First-principles data

| Crystal | Symmetry | System | Theory | Result | measured |
|---|---|---|---|---|---|
| GeLa8P3Te4 | R-3m, no. 166 | - | PBEsol | density of states within about 0.4 eV of the Fermi level 0.375 states/eV per atom | - |
| (001)-oriented rock-salt AgCl surface | - | 13.6 Å thick | r2SCAN | electron affinity 4.14 eV | AgCl (Fm-3m): electron affinity = 3 eV |
| BiTeO4 | C2 | Se substituting for Bi (site 3 of 3), 1 in 4 | PBEsol | lattice constant a 12.76 Å; lattice constant b 5.696 Å; lattice constant c 10.31 Å; mean distance from the doped site to its 5 nearest neighbours 2.048 Å; change in volume per atom 1.633 % | - |
| ordered Hf0.2Zr0.8C | C2/m, no. 12 | tantalum dopant on a zirconium site (site 1 of 2), substituted fraction x = 1/12 | MACE-MPA-0 (machine-learned potential) | substitution energy 0.24 eV | - |
| KLi2Sb | - | (010) film, ca. 14 Å thick, in the ordered crystal's own setting, outermost Li sites occupied by In | WC | electron affinity 3.42 eV | - |
| ordered CaPdAs0.25P0.75 | Fmm2, no. 42 | - | PBEsol | formation energy -1.03 eV/atom | - |
| CPbY3 | Pm-3m, no. 221 | - | r2SCAN | bulk modulus 83 GPa | - |
| (010)-oriented Cl4Cu2KTl surface | I222, no. 23 | 18.4 Å thick | PET-OMat-S (machine-learned potential) | surface energy 0.12 J/m2 | - |